First-principles data

Within r2SCAN, bismuth interstitial in amorphous La2O3 (in the -1 charge state, mean over the most stable site of each cell) (remark: this method missed its lab check; a learned potential made the glass) is found to have a NN distance around Bi of 2.40 angstrom.

The (In_{Ga} + N_{i}) complex in wurtzite gallium nitride (space group P63mc) (overall spin moment 1 μB when the defect charge is +2, 2 μB when it is +1) was studied in DD-r²SCAN + one-dimensional multiphonon theory with HSE06 coupling (remark: the pair isn't bound at some charges; depends on where the coupling is taken; such values missed their lab check badly, and real capture can be far faster), where its hole capture cross section by direct multiphonon emission at 300 K for the defect in charge state +1 equals 3.4e-17 cm².

A Ga atom (bonded to 4 O; 3.26 Å from the defect) at an O vacancy (charge 0; the missing O was bonded to 3 Ga; nearest metals Ga at 1.4 Å, Ga at 1.7 Å, Ga at 2.8 Å, Ga at 3.1 Å and Ga at 3.3 Å) in amorphous In-Ga oxide (In:Ga = 1:5) was studied in r2SCAN (remark: not checked against measurements; a learned potential made the glass; includes a lasting rearrangement of the glass; with the core hole its sign may differ), where its initial-state Ga 1s core-level binding energy shift relative to the Ga average in the defect-free film equals 0.02 eV and its initial-state gallium 1s core-electron binding energy minus that of the same atom without the defect equals 0.10 eV.

Ge–O bond cleavage in GeH(SiH3)2-OH (a cluster model of SiGe) by HF together with H3O⁺ in aqueous solution (3 extra explicit H2O, [preassociated etchant] = 1 M, associative mechanism) was studied in ωB97M-V/SMD//B3LYP-D4 (remark: this method missed its lab check; a structure keeps a stray imaginary mode), where its E_el(reactant complex) − E_el(separated reactants) equals -43.9 kJ/mol.

Within optB88-vdW on rev-vdW-DF2 geometries, an ordered monolayer of the silanetriol C6H8O3Si (O-H* + R-Si(OH)3 → O-Si(OH)2R* + H2O, R = phenyl) on hydroxylated wurtzite ZnO(0001), with 5.6 bridging OH per nm² (3.7 molecules per nm², 2 per cell) (remark: this kind of calculation missed its lab check; the polar slab has an unscreened field; such changes were mostly too negative; the silanes aren't cross-linked; protons moved, so the layer isn't quite the equation's product; includes a rearrangement of the surface) is found to have a vacuum level shift ΔE_vac on coating, excluding band bending of 1.32 eV.

Sb_{N} in wurtzite aluminum nitride (total spin moment of 1 μB in the +5 charge state and 0 μB in the +4 charge state, with a metastable structure in the +4 charge state) was studied in DD-r²SCAN (remark: one charge is never the lowest (negative U); the spin is unsure; an unsure charge correction), where its ΔQ in the one-dimensional configuration coordinate diagram (+5/+4) equals 7.49 amu^½ Å and its ΔR_max between charge states +5 and +4 equals 0.71 angstrom.

The (Ga_{Mg} + V_{Mg}) complex in magnesium oxide (space group Fm-3m) (charge +2, spin 3/2, about C2v symmetry, nucleus: Mg with 6 O at 2.00 to 2.23 Å, 2.23 Å from the atom with the most spin, mean of 2 alike) was studied in DD-PBE0 on HSE06 geometries (remark: the isotropic part lacks core polarization), where its ²⁵Mg isotropic hyperfine coupling constant equals 1.71 MHz and its b(²⁵Mg) = (A∥ − a)/2 equals -0.30 MHz.

An O atom (neighbours Ga at 1.84 Å (which has 4 O), Ga at 1.87 Å (4 O), Zn at 2.00 Å (4 O), In at 2.34 Å (5 O)) in amorphous In-Ga-Zn oxide (In:Ga:Zn = 1:4:1) (defect-free, quenched sample 5, 1 eV broadening, energy scale calibrated to ZnO's measured peak) was studied in LAK with a full core hole on r²SCAN geometries (remark: not checked against measurements; a learned potential made the glass), where its O K-edge absorption cross section at the 1st of 3 peaks equals 1.03 Mb, its O K-edge XAS intensity at the top of peak 2 of 3 (as a cross section) equals 1.01 Mb and its O K-edge absorption cross section at the 3rd of 3 peaks equals 0.83 Mb.

Within DD-PBE0 on HSE06 geometries, Co_{Ti} in rutile (titanium dioxide) (charge +2, spin 3/2, about Cs symmetry, nucleus: O with 3 Ti at 1.87 to 2.14 Å, 2.72 Å from the atom with the most spin) (remark: a lower, rearranged state exists) is found to have a ¹⁷O isotropic hyperfine coupling constant of -2.86 MHz, a uniaxial hyperfine constant b of the oxygen-17 nucleus (A∥ = a + 2b) of 1.70 MHz, a ¹⁷O C_Q of -1.81 MHz and an integrated spin magnetization in the atom's Voronoi volume of 0.055 electrons.

A Ga atom (bonded to 4 O; 2.76 Å from the defect) at an O vacancy holding one H (charge +1; as H on metal; the missing O was bonded to 1 Ga and 3 Zn; nearest metals Ga at 1.9 Å, Zn at 2.1 Å, Zn at 2.7 Å, Ga at 2.8 Å and Zn at 3.1 Å) in amorphous Ga-Zn-O with Ga:Zn = 1:1 was studied in r2SCAN (remark: such values missed their lab check; a learned potential made the glass), where its ⁷¹Ga quadrupole coupling C_Q (eQV_zz/h) equals 20.1 MHz and its asymmetry parameter of the nuclear quadrupole interaction equals 0.63.

Within LAK on r²SCAN geometries, an O atom (bonded to 3 Ga; 3.04 Å from the defect) at interstitial H (charge -1; as H on metal; nearest metals Ga at 1.5 Å, Ga at 2.4 Å, Ga at 3.1 Å, Ga at 3.2 Å and Ga at 3.3 Å) in amorphous Ga2O3 (remark: such values missed their lab check; a learned potential made the glass; usually not the lowest form at this charge) is found to have a ¹⁷O NMR quadrupolar coupling parameter C_Q of 5.18 MHz.

Within HSE06 on r²SCAN geometries, the C vacancy at the C core of the Frank partial of vacancy type in SiC (space group P63mc) (4H polytype, Burgers vector 1/4[0001], line along ⟨11-20⟩, fault plane (0001), lowest core structure found, one defect per 12.3 Å of line) (remark: not checked against measurements) is found to have a lowest-formation-energy charge state in the dislocation core, E_F at midgap of 0.00 e, an equilibrium charge state q in the bulk for E_F = E_VBM + E_g/2 of 2 e, a (+1/0) transition level above the bulk valence band maximum for the defect at the dislocation core of 1.00 eV, a bulk defect level (+2/+1) above E_v of 1.66 eV, a bulk defect level (+1/0) above E_v of 1.70 eV and a bulk defect level (0/-2) above E_v of 2.74 eV.

NF3 adsorbed on hydroxylated monoclinic HfO2(001), with 7.6 bridging OH per nm² (coverage 0.95 per nm², intact) was studied in r²SCAN+rVV10 (remark: at best metastable, as a reacted form is lower in r2SCAN+rVV10), where its surface deformation energy equals 0.03 eV, its deformation energy of the adsorbate equals 0.01 eV, its interaction energy of adsorbate and substrate frozen in their adsorbed geometries equals -0.45 eV, its nonlocal vdW term of the adsorption energy equals -0.23 eV, its ΔZPE of adsorption equals 0.04 eV and its harmonic wavenumber of the highest-frequency adsorbate mode equals 1061 cm^-1.

A surface O atom (bonded to Si, and to Sb of the adsorbate; 0.4 Å below the adsorbate-free surface's top heavy atom) beside the adsorbed product of the step O-H* + SbCl3 → O-SbCl2* + HCl on (101) surface of α-cristobalite SiO2 with a single-silanol density of 4.9 nm⁻² (areal coverage of 0.61 per square nanometer) was studied in r²SCAN ΔSCF on r²SCAN+rVV10 geometries (remark: its lab check passed, but had no case like this; the product may have lower forms), where its O 1s core-level shift excluding final-state screening, relative to the same line of the substrate equals -0.26 eV.

Within HSE06, the (C_{O} + Ti_{In}) complex in bixbyite indium oxide (space group Ia-3) (charge +2, spin 1/2, on the In site with 6 O at a mean 2.19 Å, about C1 symmetry, nucleus: Ti with 5 O at 1.97 to 2.07 Å and 1 C at 1.99 Å, part of the defect, 1.99 Å from the atom with the most spin) is found to have an integrated spin magnetization in the atom's Voronoi volume of 0.008 electrons, a s-orbital spin population in the atom's PAW sphere of -0.001 electrons and a PAW-sphere p spin population of the atom of 0.001 electrons.

Within PBEsol on HSE06 geometries, the (N_{O} + Ti_{Zr}) complex in monoclinic zirconia (charge +2, spin 1/2, on the O site with 3 Zr at a mean 2.09 Å, about C1 symmetry, nucleus: Zr with 6 O at 2.05 to 2.27 Å and 1 N at 2.37 Å, 2.37 Å from the atom with the most spin) (remark: not checked against measurements) is found to have a quadrupole interaction constant eQV_zz/h for zirconium-91 of 29.1 MHz.

Hg_{Si} in zinc-blende SiGe (an ordered alloy, charge +1, spin 3/2, about Td symmetry, nucleus: Si with 4 Ge at 2.40 Å, 6.8 Å from the atom with the most spin, mean of 12 alike, the higher in isotropic coupling's size of 2 such) was studied in HSE06 (remark: the ground state is unsure; probably depends on the cell's size; sensitive to the k-mesh), where its integrated spin magnetization in the atom's Voronoi volume equals 0.001 electrons and its d contribution to the site's PAW-sphere spin magnetisation equals 0.001 electrons.

the dissociation step [Fe(C2HO4)(H2O)4]⁺ = [Fe(C2O4)(H2O)4] + H⁺ (aqueous) (ligand, in any protonation state: oxalate) was studied in ωB97M-V/SMD//B3LYP-D4 with 12 explicit outer waters (remark: this method missed its lab check; the method's mean absolute error on like measurements is 1.6 log units), where its acid dissociation constant (pKa) at 25 °C equals -0.2 and its Δ_rG° at 25 °C equals -1.4 kJ/mol.

Within r²SCAN on PBEsol geometries, a-Ti72Si18O10 (from a melt-quench simulation) (remark: a learned potential made the glass) is found to have a N(E_F) of 0.86 states/(eV atom).

Within PBEsol, the band of the Ga-O stretch of OH bonded to Ga (mixed with the bend of OH bonded to two Zn; the lower in wavenumber of 2 such; 2 modes per cell) at the reacting site before the step O-H* + WF6 → O-WF5* + HF on amorphous InGaZnO4 slab bearing 6.9 OH per square nanometer of surface (1.2 nm² surface cell) (remark: such values missed their lab check in r2SCAN+rVV10; one small patch, and a learned potential made the glass) is found to have an intensity-weighted band centre (harmonic) of 615 cm^-1.

Zr_{Sc} in C-type scandium oxide (Sc site type: 6 × O at mean 2.12 Å, spin polarization 1 μB at q = 0 and 0 μB at q = -1) was studied in r2SCAN (remark: one charge is never the lowest (negative U); this method missed its lab check), where its (0/-1) charge transition level above the VBM equals 4.38 eV and its (0/-1) charge transition level below the CBM equals 0.05 eV.

near-interface N_O in an a-Al2O3/a-In3GaZn2O8 stack (site in the amorphous Al2O3 film, 5.3 Å off interface 1, CN = 4 (Al)) was studied in HISS (remark: one site in one model; the same calculation in HSE06 missed its lab check), where its Hubbard U of the defect level, U_eff, with q = 0 as the middle charge state equals 0.69 eV.

Within r²SCAN on r²SCAN+rVV10 geometries, a surface O atom (bonded to O and 3 La; 2.7 Å below the adsorbate-free surface's top heavy atom) beside reacted ClF3 (split into ClF2 (on La) and F (on La)) on hydroxylated hexagonal La2O3(0001) with a surface OH concentration of 10.0 × 10¹⁴ cm⁻² (areal coverage of 0.83 per square nanometer) (remark: one of several forms of this termination; the surface is metastable, as it has a lower form; other products may be lower) is found to have a ground-state Bader charge of O of -0.72 e.

As_{Si} in beta-silicon nitride (q = -3, As relaxed off-site to a vacancy–interstitial-like geometry, no electron–phonon scattering, isotropic average) was studied in r²SCAN + T-matrix and Boltzmann transport (remark: this method missed its lab check on dopants that give free carriers; the defect's scattering is probably a little low; this method makes the pure crystal's conductivity far too high), where its k_L (300 K, defect conc. 1e17 cm⁻³) equals 204 W m-1 K-1, its κ_ph (T = 300 K, n_def = 1 × 10¹⁸ cm⁻³) equals 195 W m-1 K-1, its lattice thermal conductivity (LTC) with 1 × 10^19 defects/cm^3 at T = 300 K equals 145 W m-1 K-1 and its κ_ph (T = 300 K, N_def = 1 × 10²⁰ cm⁻³) equals 62.6 W m-1 K-1.

Within r²SCAN+rVV10, Co_{i} in Ge4Se3S (space group P-1) (ordered phase of the alloy) (remark: a lower state may be missing) is found to have a number of unpaired spins in charge state +1 of 2, a number of unpaired spins in charge state 0 of 1, a number of unpaired spins in charge state -1 of 0.0, a m_loc(Co), q = +1, PAW-sphere projection of 1.58 μB and a m_loc(Co), q = 0, PAW-sphere projection of 1.12 μB.

near-interfacial V_O (Cl added) in Al2O3/Si(001) (located 0.2 Å into the amorphous Al2O3 film from interface 1, the upper (001) silicon surface) was studied in HSE06 (remark: one site in one model; one charge is only metastable; this method missed its lab check), where its E(+1/0) − E_V, with E_V of Si equals 1.29 eV.

Within ωB97M-V/SMD//B3LYP-D4, the first transition state in the aqueous cleavage of the Ge-O bond of Ge(OH)3-OGe(OH)3 (a cluster model of GeO2) by water (2 further explicit waters, in pure water, associative path; at this point: Ge-O forms) is found to have a Wiberg bond index of the Ge–O bond to the leaving group of 0.76, a central Ge atomic charge (IAO) of 1.77 e, an intrinsic atomic orbital (IAO) charge of the departing oxygen of -0.93 e and a Wiberg bond order of the Ge–O bond being formed of 0.13.

Within B3LYP-D4/C-PCM, the fourth transition state in the aqueous cleavage of the Si-O bond of SiF3-OB(OH)2 (a cluster model of borosilicate glass) by acid hydrolysis with H3O⁺ (3 further explicit waters, etchant at 1 mol/L, associative path; at this point: Si-O breaks) is found to have a silicon–oxygen separation along the bond to the leaving group of 2.417 angstrom and a magnitude of the imaginary vibrational frequency of 32 cm^-1.

Within PBEsol, a single Co adatom on Cu(110) under 1.5% of biaxial compression (remark: not checked against measurements) is found to have an E_a for hopping along the second-fastest diffusion direction of 1.690 eV and a barrier for replacement of a surface-layer atom by the adatom (exchange process) of 0.324 eV.

A C atom (bonded to 3 H and Si, and to Ta of the surface) of intact adsorbed SiMe3(NHSiMe3) on bare Ta(110) slab (areal coverage of 0.81 per square nanometer) was studied in PBEsol ΔSCF on r²SCAN+rVV10 geometries (remark: not checked against measurements), where its core-level C 1s binding-energy shift (relative to C bonded to 3 H and Si in gaseous SiMe3(NHSiMe3), after adding the adsorbate-free surface's work function) equals -0.68 eV.

Within RPBE, a single Hf adatom at a close-packed step of Ni(100) (remark: the same calculation in r2SCAN+rVV10 missed its lab check on metal adatoms; the adatom is metastable, as it's lower once it enters or rearranges the surface) is found to have an adsorption energy at the step foot, relative to the free atom (negative = bound) of -6.880 eV.

Within r2SCAN, an In atom (bonded to 5 O; 3.57 Å from the defect) at interstitial H (charge -1; as a hydroxyl; nearest metals Zn at 2.4 Å, Zn at 2.5 Å, In at 2.7 Å, In at 2.8 Å and In at 3.0 Å) in amorphous In-Zn-O with In:Zn = 2:1 (remark: such values missed their lab check, which had only other elements; a learned potential made the glass; metals trap two of the electrons, and in HSE06 such forms are almost never as stable as charge +1; includes a lasting rearrangement of the glass) is found to have a ¹¹⁵In nuclear quadrupole coupling constant (C_Q) of 313 MHz and an asymmetry parameter of the nuclear quadrupole interaction of 0.54.